{"compound": "Co6TiSi4", "space_group": "P-6m2, #187", "method": "HSE06", "computed energy gap [eV]": 0.00}
{"compound": "Lu6WO12", "space_group": "R-3", "method": "rSCAN", "computed energy gap [eV]": 3.21}
{"compound": "W2SSe2Te", "space_group": "P3m1, #156", "system": "-0.8% biaxial strain in the (0001) plane", "method": "HSE06+D3", "computed energy gap [eV]": 1.32}
{"compound": "B5N2Sb3", "space_group": "Cm, #8", "method": "PBEsol", "computed energy gap [eV]": 0.00}
{"compound": "Sr2Zn2As3", "space_group": "C2/m", "method": "HSE06", "computed energy gap [eV]": 0.70}
{"compound": "Nb4Mo2C3", "space_group": "P3m1, #156", "method": "PBEsol", "computed energy gap [eV]": 0.00}
{"compound": "InPbSb", "space_group": "P6_3mc, #186", "system": "+1.5% biaxial strain in the (0001) plane", "method": "TM", "computed energy gap [eV]": 0.00}
{"compound": "Na2Pt3O4", "space_group": "Immm, #71", "method": "TASK", "computed energy gap [eV]": 0.85}
{"compound": "MgCd3Se3Te", "space_group": "P3m1, #156", "method": "HSE06", "computed energy gap [eV]": 1.23}
{"compound": "NiW3", "space_group": "Fm-3m, #225", "method": "PBEsol", "computed energy gap [eV]": 0.00}
{"compound": "Cd7Se3Te4", "space_group": "R3m, #160", "system": "+1.2% shear strain between [1-100] and [0001]", "method": "PBEsol", "remark": "doubtful: the gap is so narrow that the bands may be crossed or inverted", "computed energy gap [eV]": 0.12}
{"compound": "MgHgSn2O6", "space_group": "R3, #146", "method": "DD-RSH-CAM", "computed energy gap [eV]": 3.61}
{"compound": "Cu6Ga", "space_group": "R-3m, #166", "method": "HSE06", "computed energy gap [eV]": 0.00}
{"compound": "ZrSnSSe3", "system": "sheet, +2% uniaxial strain in its plane, at right angles to a shortest lattice vector, other dimensions held", "method": "HSE06", "computed energy gap [eV]": 0.85}
{"compound": "NbCoSe2", "space_group": "P-4m2, #115", "method": "LDA", "computed energy gap [eV]": 0.00}
{"compound": "zinc(II) bromide", "space_group": "I-42d, #122", "method": "HSE06", "computed energy gap [eV]": 4.63}